- Li2Zn2InGaP4 [P3m1]: Boltzmann equation in r2SCAN proportion of κ_L due to wave-like phonon tunnelling at 300 K (Boltzmann equation, r2SCAN) 6.36 %, κ_L,max/κ_L,min at 300 K (r2SCAN, BTE) 1.84, worst-direction phonon thermal conductivity k_ph at 300 K (Boltzmann transport, r2SCAN) 2.16 W/(m·K), mean phonon Γ/ω at 300 K (r2SCAN BTE) 3.27 %, r2SCAN direction-averaged lattice thermal conductivity κ_L at 300 K 3.4 W/(m·K)
- ordered Mg0.5Cd0.5SnP2 [I-4, #82]: Boltzmann equation in r2SCAN+rVV10 proportion of κ_L due to wave-like phonon tunnelling at 300 K (Boltzmann equation, r2SCAN) 0.34 %, κ_L,max/κ_L,min at 300 K (r2SCAN, BTE) 1.00, worst-direction phonon thermal conductivity k_ph at 300 K (Boltzmann transport, r2SCAN) 14.57 W/(m·K), mean phonon Γ/ω at 300 K (r2SCAN BTE) 0.59 %, isotropically averaged lattice contribution to the thermal conductivity at 300 K (vdW-corrected r2SCAN) 14.6 W/(m·K)
- corundum-type Ta2Mg4O9 [P-3c1, #165]: Boltzmann equation in r2SCAN proportion of κ_L due to wave-like phonon tunnelling at 300 K (Boltzmann equation, r2SCAN) 6.71 %, κ_L,max/κ_L,min at 300 K (r2SCAN, BTE) 1.12, worst-direction phonon thermal conductivity k_ph at 300 K (Boltzmann transport, r2SCAN) 7.54 W/(m·K), mean phonon Γ/ω at 300 K (r2SCAN BTE) 1.62 %, r2SCAN direction-averaged lattice thermal conductivity κ_L at 300 K 7.8 W/(m·K)
- RhFe3YAs12 [P2/c, #13]: Boltzmann equation in r2SCAN proportion of κ_L due to wave-like phonon tunnelling at 300 K (Boltzmann equation, r2SCAN) 18.28 %, κ_L,max/κ_L,min at 300 K (r2SCAN, BTE) 1.05, worst-direction phonon thermal conductivity k_ph at 300 K (Boltzmann transport, r2SCAN) 1.93 W/(m·K), mean phonon Γ/ω at 300 K (r2SCAN BTE) 1.57 %, r2SCAN direction-averaged lattice thermal conductivity κ_L at 300 K 1.98 W/(m·K)
- TiPt2O6 [P-31m, #162]: Boltzmann equation in r2SCAN proportion of κ_L due to wave-like phonon tunnelling at 300 K (Boltzmann equation, r2SCAN) 1.48 %, κ_L,max/κ_L,min at 300 K (r2SCAN, BTE) 1.54, worst-direction phonon thermal conductivity k_ph at 300 K (Boltzmann transport, r2SCAN) 21.47 W/(m·K), mean phonon Γ/ω at 300 K (r2SCAN BTE) 0.86 %, average lattice thermal conductivity at 300 K from the Boltzmann transport equation with r2SCAN 29.22 W/(m·K)
- aluminum arsenate (AlAsO4) [P2/c, #13]: Boltzmann equation in r2SCAN proportion of κ_L due to wave-like phonon tunnelling at 300 K (Boltzmann equation, r2SCAN) 1.00 %, κ_L,max/κ_L,min at 300 K (r2SCAN, BTE) 1.41, worst-direction phonon thermal conductivity k_ph at 300 K (Boltzmann transport, r2SCAN) 22.13 W/(m·K), mean phonon Γ/ω at 300 K (r2SCAN BTE) 0.70 %, average lattice thermal conductivity at 300 K from the Boltzmann transport equation with r2SCAN 26.15 W/(m·K), r2SCAN orientationally averaged lattice thermal conductivity κ_lat for 20 nm grains at 300 K 8.4 W/(m·K)
- orthorhombic-I zirconium dioxide: Boltzmann equation in r2SCAN proportion of κ_L due to wave-like phonon tunnelling at 300 K (Boltzmann equation, r2SCAN) 6.04 %, ratio of the largest to the smallest principal lattice thermal conductivity at 300 K calculated with r2SCAN 1.3, κ_lat along the lowest-conductivity axis (T = 300 K, r²SCAN) 9.40 W/(m·K), mean relative phonon linewidth at 300 K (r2SCAN) 1.7 %, average lattice thermal conductivity at 300 K from the Boltzmann transport equation with r2SCAN 10.87 W/(m·K) [measured: ZrO2 (cubic, Fm-3m): thermal conductivity = 2 W/(m K) (ceramic)]
- Lu4HfGe2O12 [P-1]: Boltzmann equation in r2SCAN proportion of κ_L due to wave-like phonon tunnelling at 300 K (Boltzmann equation, r2SCAN) 14.88 %, κ_L,max/κ_L,min at 300 K (r2SCAN, BTE) 1.39, worst-direction phonon thermal conductivity k_ph at 300 K (Boltzmann transport, r2SCAN) 2.69 W/(m·K), mean phonon Γ/ω at 300 K (r2SCAN BTE) 3.07 %, r2SCAN direction-averaged lattice thermal conductivity κ_L at 300 K 3.3 W/(m·K)
- α-yttrium pyrosilicate [P-1, #2]: Boltzmann equation in r2SCAN proportion of κ_L due to wave-like phonon tunnelling at 300 K (Boltzmann equation, r2SCAN) 27.30 %, ratio of the largest to the smallest principal lattice thermal conductivity at 300 K calculated with r2SCAN 1.4, mean relative phonon linewidth at 300 K (r2SCAN) 2.2 %
- CaHfB2O6 [R-3, #148]: Boltzmann equation in r2SCAN proportion of κ_L due to wave-like phonon tunnelling at 300 K (Boltzmann equation, r2SCAN) 3.53 %, κ_L,max/κ_L,min at 300 K (r2SCAN, BTE) 1.66, worst-direction phonon thermal conductivity k_ph at 300 K (Boltzmann transport, r2SCAN) 4.69 W/(m·K), mean phonon Γ/ω at 300 K (r2SCAN BTE) 1.60 %, r2SCAN direction-averaged lattice thermal conductivity κ_L at 300 K 6.74 W/(m·K)
- ordered In0.25Ga0.75S [Cmce, #64]: Boltzmann equation in r2SCAN+rVV10 proportion of κ_L due to wave-like phonon tunnelling at 300 K (Boltzmann equation, r2SCAN) 1.00 %, κ_L,max/κ_L,min (r2SCAN+vdW, 300 K) 8.6, lowest directional κ_L at 300 K (r2SCAN+vdW) 1.98 W/(m·K), average frequency-normalised phonon broadening at 300 K from r2SCAN including dispersion interactions 0.6 %, average lattice thermal conductivity at 300 K from the Boltzmann transport equation with r2SCAN 11.79 W/(m·K)
- Al5La3O12 garnet: Boltzmann equation in r2SCAN proportion of κ_L due to wave-like phonon tunnelling at 300 K (Boltzmann equation, r2SCAN) 12.40 %, κ_L,max/κ_L,min at 300 K (r2SCAN, BTE) 1.00, worst-direction phonon thermal conductivity k_ph at 300 K (Boltzmann transport, r2SCAN) 7.77 W/(m·K), mean phonon Γ/ω at 300 K (r2SCAN BTE) 1.40 %, r2SCAN direction-averaged lattice thermal conductivity κ_L at 300 K 7.8 W/(m·K)
- Fe2YLuLi2H12 [P-4m2, #115]: Boltzmann equation in r2SCAN proportion of κ_L due to wave-like phonon tunnelling at 300 K (Boltzmann equation, r2SCAN) 5.00 %, κ_L,max/κ_L,min at 300 K (r2SCAN, BTE) 1.22, worst-direction phonon thermal conductivity k_ph at 300 K (Boltzmann transport, r2SCAN) 4.31 W/(m·K), mean relative phonon linewidth at 300 K (r2SCAN) 4.7 %, r2SCAN direction-averaged lattice thermal conductivity κ_L at 300 K 4.95 W/(m·K)
- AuAlSnTe4 [C2]: Boltzmann equation in r2SCAN+rVV10 (remark: relaxed again to a volume 9% larger than its try's) proportion of κ_L due to wave-like phonon tunnelling at 300 K (Boltzmann equation, r2SCAN) 3.27 %, κ_L,max/κ_L,min at 300 K (r2SCAN, BTE) 3.72, worst-direction phonon thermal conductivity k_ph at 300 K (Boltzmann transport, r2SCAN) 0.52 W/(m·K), mean phonon Γ/ω at 300 K (r2SCAN BTE) 2.43 %, average lattice thermal conductivity at 300 K from the Boltzmann transport equation with r2SCAN 1.26 W/(m·K)
- LiLu2AgMg8S12 [Pm]: Boltzmann equation in r2SCAN proportion of κ_L due to wave-like phonon tunnelling at 300 K (Boltzmann equation, r2SCAN) 45.00 %, κ_L,max/κ_L,min at 300 K (r2SCAN, BTE) 2.36, worst-direction phonon thermal conductivity k_ph at 300 K (Boltzmann transport, r2SCAN) 0.69 W/(m·K), mean relative phonon linewidth at 300 K (r2SCAN) 6.5 %, r2SCAN direction-averaged lattice thermal conductivity κ_L at 300 K 1.16 W/(m·K)
- AgZn2AlO4 [I-42m]: Boltzmann equation in r2SCAN proportion of κ_L due to wave-like phonon tunnelling at 300 K (Boltzmann equation, r2SCAN) 5.21 %, κ_L,max/κ_L,min at 300 K (r2SCAN, BTE) 1.24, worst-direction phonon thermal conductivity k_ph at 300 K (Boltzmann transport, r2SCAN) 3.66 W/(m·K), mean phonon Γ/ω at 300 K (r2SCAN BTE) 2.39 %, r2SCAN direction-averaged lattice thermal conductivity κ_L at 300 K 4.3 W/(m·K)